Calculated properties

Within PET-MAD-S 1.6 (machine-learned potential), In replacing Cd in monoclinic Bi2 Cd1 Ra2 (C2/c) (1 in 6) is found to have a substitution energy of 0.31 eV.